{"formula": "bare TiN(100) surface", "case": "reaction [C5H9O2]* + Ru(tmm)(CO)3 → [C5H9O2]Ru(tmm)(CO)2* + CO (Ru(tmm)(CO)3 = tricarbonyl(trimethylenemethane)ruthenium) at a full inhibitor layer of pivalic acid (bound by tBuCOOH → C5H9O2* + ½ H2; 3.9 per nm²), less one molecule per cell,, 1.78 nm² cell, gas at 10 Pa", "xc": "transition-state theory on rev-vdW-DF2//r²SCAN+rVV10", "remark": "not checked against measurements; from a constrained structure, not a true saddle; with estimated vibrations", "lg(k/s⁻¹) for the reaction starting from the adsorbed state, 250 °C": -44.9}
{"formula": "single Pb atom on S-deficient freestanding monolayer 1H-TaS2, one S atom removed from the top surface", "xc": "r²SCAN+rVV10 on rev-vdW-DF2 geometries", "remark": "not checked against measurements; noisy, as this method makes the sheet falsely magnetic", "activation energy for passing through the sheet from above, starting from the landing site [eV]": 6.05, "permeation barrier through the sheet from the lower side, relative to the adsorption site where the atom lands [eV]": 5.58}
{"formula": "ZnO (wurtzite), Na content 8.33% and In content 8.33% of cation sites", "case": "stress-free, one quasi-random Zn40Na4In4O48 cell, single domain", "xc": "PBEsol", "remark": "not checked against measurements; the gap is narrow, which makes responses unsure", "piezoelectric stress constant e33 [C/m2]": 1.31, "piezoelectric stress constant e31 [C/m2]": -0.62, "piezoelectric stress constant e15 [C/m2]": -0.48, "e31,eff of a substrate-clamped thin film [C/m2]": -1.36}
{"formula": "magnesium–cobalt neutral-atom pair in isolation", "case": "lowest electronic state found, spin-unrestricted", "xc": "scalar-relativistic CCSD(T)", "remark": "unlike r2SCAN's", "net number of unpaired electrons at 1.6 Å": 3}
{"formula": "Pb interstitial in a-InGaZnO4", "case": "charge +2, mean over cells", "xc": "r2SCAN", "remark": "a learned potential made the glass", "Q_Bader(Pb) at the saddle point of the migration path [e]": 1.40, "M_tot at the migration TS [μ_B]": 0, "distance from Pb to its nearest atom at the transition state of migration [Å]": 2.21, "strain energy of the amorphous host at the migration saddle point [eV]": 4.85}
{"formula": "gas-phase dissociative ionization e⁻ + Zn(tBu) → Zn + tBu⁺ + 2 e⁻", "xc": "B2GP-PLYP-D3(BJ)//ωB97X-D3(BJ)", "remark": "not checked against measurements", "minimum energy thermochemically required for the reaction at 0 K [eV]": 6.98}
{"formula": "H-transfer step from adsorbed CH3C(O)C(CH)CH2 to the Ru(10-11) surface, CH3C(O)C(CH)CH2* → CH2C(CH)C(CH2)O* + H*", "xc": "r²SCAN+rVV10//rev-vdW-DF2", "remark": "the same calculation in rev-vdW-DF2 missed its lab check", "activation barrier relative to the adsorbed reactant [eV]": 0.54}
{"formula": "reaction Ta(N(CH3)2)(NH3)* → Ta(N(CH3)2)(NH2)* + H* on N-terminated ε-TaN(10-11)", "xc": "r²SCAN+rVV10//rev-vdW-DF2", "remark": "the same calculation in rev-vdW-DF2 missed its lab check", "activation barrier relative to the adsorbed reactant [eV]": 0.85}
{"formula": "MnP-type RhSi(011) (axes b < a < c), Si-terminated, with an atomic F adlayer", "case": "1.58 nm² cell", "xc": "rev-vdW-DF2", "remark": "not checked against measurements; the surface itself rearranges; lies above a mixture of thinner and denser layers in rev-vdW-DF2", "mean reaction energy per adsorbate for forming the adlayer from F2(g), at 7.6 nm⁻² [eV]": -3.77}
{"formula": "chlorinated monoclinic HfO2(-111), with 9.2 Cl per nm²", "case": "reaction Hf* + 4 Cl* → Hf vacancy + HfCl4(g) at a top Hf atom (originally bonded to 4 O and 3 Cl), 1.31 nm² cell", "xc": "RPBE//r²SCAN+rVV10", "remark": "not checked against measurements; includes the strain of a crowded layer; may include a rearrangement of the surface", "E_des of the etch product [eV]": -2.44}
{"formula": "CH3CHCH2(ads) → CH3CHCH(ads) + H(ads) on Al3Sc(111) with mixed Al/Sc termination", "xc": "harmonic transition-state theory on r²SCAN+rVV10//rev-vdW-DF2", "remark": "the same calculation in rev-vdW-DF2 missed its lab check on barriers", "log10(k_f/s⁻¹) at 200 °C": 4.4, "log10(k_f/s⁻¹) at 300 °C": 6.0, "log10(k_f/s⁻¹) at 400 °C": 7.1, "300 °C reverse rate constant per site at unit coverages, log10(k/s⁻¹)": 4.6, "log10 of the reactive sticking coefficient at 300 °C": -3.2}
{"formula": "vapor-phase conversion of TiCl4 and Al(C2H5)3 into Ti(C2H5)Cl3 and Al(C2H5)2Cl by exchange of ligands", "xc": "transition-state theory with Eckart tunneling on PBE0-D3(BJ)//ωB97X-D3(BJ)", "remark": "not checked against measurements; overstated, as the saddle lies below the reactants", "base-10 logarithm of the limiting high-pressure rate constant k_∞ in cm³ molecule⁻¹ s⁻¹ at 100 °C": -12.8, "base-10 logarithm of the limiting high-pressure rate constant k_∞ in cm³ molecule⁻¹ s⁻¹ at 200 °C": -13.4, "base-10 logarithm of the limiting high-pressure rate constant k_∞ in cm³ molecule⁻¹ s⁻¹ at 300 °C": -13.7, "base-10 logarithm of the limiting high-pressure rate constant k_∞ in cm³ molecule⁻¹ s⁻¹ at 400 °C": -13.9}
{"formula": "gas-phase dissociative electron attachment e⁻ + RuEt(CO) → Ru(CO)⁻ + C2H5", "xc": "B2GP-PLYP-D3(BJ)//ωB97X-D3(BJ)", "remark": "not checked against measurements; spin-contaminated", "minimum energy thermochemically required for the reaction at 0 K [eV]": 1.44}
{"formula": "F adatom at the Se surface of suspended single-layer Janus 2H-MoSSe", "xc": "rev-vdW-DF2", "remark": "not checked against measurements", "binding energy of the free neutral atom to the sheet (positive if bound) [eV]": 1.91}
{"formula": "gas-phase ligand exchange via proton transfer TaCl5 + (CH3)3CNH2 → Ta((CH3)3CNH)Cl4 + HCl", "xc": "r²SCAN-D4//ωB97X-D3(BJ)", "remark": "the same calculation in ωB97M-V missed its lab check on activation energies", "enthalpy of activation at 298 K (singlet pathway, from separated reactants) [kJ/mol]": 26.3}
{"formula": "Cu2O(100) with 5.6 bridging OH per nm² (a model of copper's native oxide)", "case": "reaction O-H* + TiCl4 → O-TiCl3* + HCl, 1.43 nm² cell, gas at 10 Pa", "xc": "transition-state theory on r²SCAN+rVV10", "remark": "not checked against measurements; other bonds change too; with estimated vibrations", "Arrhenius activation energy for product desorption into the gas phase at 250 °C [eV]": 0.63, "lg(A/s⁻¹), desorption of the gaseous product, T = 250 °C": 15.6, "log10 k in s⁻¹ for the product desorption step at 250 °C": 9.5}
{"formula": "amorphous In-Ga-O with In:Ga = 1:1", "case": "Ga atom (bonded to 5 O; 3.71 Å from the defect) at an O vacancy holding one H (charge -1; as H on metal; the missing O was bonded to 1 In and 2 Ga; nearest metals Ga at 1.9 Å, Ga at 2.0 Å, In at 2.2 Å, In at 3.1 Å and Ga at 3.2 Å)", "xc": "HSE06 on r²SCAN geometries", "remark": "such values missed their lab check; a learned potential made the glass; it may ionize in a larger cell; metals trap two of the electrons, and in HSE06 such forms are almost never as stable as charge +1", "nuclear quadrupole coupling constant C_Q of ⁷¹Ga [MHz]": 17.9}
{"formula": "bare TiN(100) compared with a-Si3N4 terminated by 4.3 NH2 and 4.3 NH groups per nm²", "case": "initial uptake of bis(ethylcyclopentadienyl)ruthenium after the inhibitor aniline (100 Pa; a full layer wherever it stays), precursor at 10 Pa", "xc": "transition-state theory on r²SCAN+rVV10 (no better than guessing on published processes)", "remark": "this method missed its lab check on sticking probabilities; first steps on ideal surfaces, not a film's selectivity; one patch of a glass that a learned potential made; the slab has a lower form; this approach missed its lab check on selectivity; uptake on Si3N4 is rough; uptake on TiN(100) may be too low", "log10(rate on TiN(100) / rate on Si3N4) at 150 °C": -8.5, "log10(rate on TiN(100) / rate on Si3N4) at 250 °C": -6.8, "log10(rate on TiN(100) / rate on Si3N4) at 350 °C": -5.6}
{"formula": "freestanding (001)-oriented monoclinic Hf0.5Zr0.5O2 (P21/c) thin film with a thickness of 6 cation layers", "case": "Hf and Zr in alternate planes, with 1 NH3 taken up on each face per 27 Å² cell", "xc": "PBEsol on r²SCAN+rVV10 geometries", "remark": "not checked against measurements", "surface energy per unit area (mean of both faces, relative to the crystal and free NH3 at 0 K) [J m⁻²]": 0.7, "formation energy relative to monoclinic P21/c bulk and gas-phase NH3 at 0 K [meV per cation]": 201.5, "parent-crystal ΔE vs. bulk monoclinic (P21/c) [meV per cation]": 0.1, "ΔE_ads per NH3 vs. the bare slab (exothermic if negative) [eV]": -1.480}
{"formula": "Pca2_1 ZrO2 (101) slab in vacuum (8 cation layers)", "case": "polar axis c, at -3% biaxial strain, with 1 × (OH⁻ added on the positive face and H⁺ added on the negative face) per 35 Å² cell", "xc": "r²SCAN on r²SCAN+rVV10 geometries", "remark": "not checked against measurements; rough, as the bare film leaves this phase", "ΔE_rxn per pair of charges added to the faces (clean-slab reference, H2O consumed, exothermic if negative) [eV]": -2.541}
{"formula": "an O vacancy with added S near the interface of amorphous Al2O3 on amorphous InGaZn4O7", "case": "0.2 Å into the amorphous Al2O3 from interface 1", "xc": "HISS", "remark": "one site in one model; includes a wider rearrangement of the stack; the same calculation in HSE06 missed its lab check", "(+4/+2) charge transition level above the VBM of amorphous InGaZn4O7 [eV]": 1.64}
{"formula": "Sc-doped layered hexagonal AlN (27.1% of cation sites, layers held flat)", "case": "clamped to the wurtzite phase's (0001) plane at 0% biaxial strain, one quasi-random Al35Sc13N48 cell", "xc": "r²SCAN+rVV10", "ECN of Al": 3.6, "mean Al bond length [Å]": 1.851, "ECN of Sc": 4.3, "mean Sc bond length [Å]": 2.034, "ECN of N": 3.6, "mean N bond length [Å]": 1.889}
{"formula": "Si", "case": "B-Te pair (BSi–TeSi), in its lowest form at each charge", "xc": "r2SCAN", "lowest eigenvalue of the elastic dipole tensor in charge state 0 (positive for lattice expansion) [eV]": -3.4, "second-largest principal component of the elastic dipole tensor for charge state 0 (positive if the defect expands the lattice) [eV]": -3.4, "largest eigenvalue of the defect force-dipole tensor at charge 0 (positive when the defect expands the lattice) [eV]": -1.3}
{"formula": "gas-phase dissociative electron attachment e⁻ + MoO2Cl(OMe) → MoOCl(OMe)⁻ + O", "xc": "ωB97M-V//ωB97X-D3(BJ)", "remark": "not checked against measurements; unsure, as CCSD(T) disagrees", "minimum energy thermochemically required for the reaction at 0 K [eV]": 4.44}
{"formula": "bcc Mo(110) / R-3m CaSi2(11-20) junction", "case": "listed from the bottom up, matched at 10:1 surface cells, strained by up to 1.4%, each crystal's close-packed rows turned from the last one's by 1°", "xc": "r2SCAN", "remark": "an idealized interface", "d_int between the lower Mo and the upper CaSi2 [Å]": 2.15, "minimum Mo-Si interatomic distance, lower Mo to upper CaSi2 [Å]": 2.51, "minimum Mo-Ca interatomic distance, lower Mo to upper CaSi2 [Å]": 3.01}
{"formula": "dissociation step *CHNC → *CH + *CN on the (111) facet of Ir", "xc": "harmonic transition-state theory on r²SCAN+rVV10//rev-vdW-DF2", "remark": "the same calculation in rev-vdW-DF2 missed its lab check on barriers", "log10(k_f/s⁻¹) at 200 °C": 5.9, "log10(k_f/s⁻¹) at 300 °C": 7.1, "log10(k_f/s⁻¹) at 400 °C": 8.0, "300 °C reverse rate constant per site at unit coverages, log10(k/s⁻¹)": -0.8}
{"formula": "face-centred cubic Cu(111) contact with a 4-atomic-layer rocksalt-structure TaN(001) interlayer", "case": "listed from the bottom up, matched at 5:3:5 surface cells, strained by up to 2.8%, each crystal's close-packed rows turned from the last one's by 14° then 14°, the two leads aligned", "xc": "PBEsol + Landauer transport", "remark": "the same calculation in r2SCAN missed its lab check on sharp joins of pure metals; an idealized interface", "AR [fΩ m²]": 2.24, "average probability of electron reflection [%]": 71.3, "ballistic Landauer conductance per unit area [×10¹⁵ S/m²]": 0.3189}
{"formula": "Ge", "sg": "Fd-3m", "case": "In solute atom at an Ge lattice site, coherent TB on (111),, charge 0, with its carrier, as in a heavily doped crystal", "xc": "r²SCAN (VASP)", "remark": "not checked against measurements", "segregation energy at the site closest to the fault plane (negative = bound) [eV]": -0.043}
{"formula": "gaseous c-C4H6F2", "case": "name: 1,1-difluorocyclobutane", "xc": "ωB97X-D3(BJ)", "net charge on each F atom from Hirshfeld population analysis [e]": -0.10, "net Hirshfeld charge on the carbon atom carrying no hydrogen atoms [e]": 0.12, "minimum Hirshfeld charge on a single CH2 group [e]": 0.02, "most positive Hirshfeld charge on a single CH2 group [e]": 0.03}
{"formula": "rutile TiO2 with 2 Al for Ti and 1 O vacancy in 8 formula units", "case": "lowest arrangement found, (101) film clamped to the lattice of MoO2, space group P1, the ideal rutile cell's axes", "xc": "r²SCAN+rVV10", "remark": "not checked against measurements; the cell is polar, so this may be a frozen ferroelectric's response; undoped rutile TiO2 comes out much too soft; includes local shifts around the defects", "ionic polarisation using formal charges [μC cm⁻²]": 20.8}
{"formula": "the gas-phase dissociative ionization e⁻ + HfCp(OH) → HfCp + OH⁺ + 2 e⁻", "xc": "CCSD(T)//ωB97X-D3(BJ)", "remark": "not checked against measurements; spin-contaminated", "minimum energy thermochemically required for the reaction at 0 K [eV]": 18.56}
{"formula": "the gas-phase reaction FeCp(SiH3)(CO)2 → FeCp(SiH3)(CO) + CO", "xc": "ωB97M-V//PBE0-D3(BJ)", "remark": "this method missed its lab check; unsure, as CCSD(T) disagrees; a ground state's spin is unsure", "bond dissociation enthalpy, ΔH_298 [kJ/mol]": 164.0, "ΔG_rxn at 298 K and 1 bar [kJ/mol]": 107, "ΔG_rxn at 500 K and 1 bar [kJ/mol]": 69, "ΔG_rxn at 700 K and 1 bar [kJ/mol]": 32}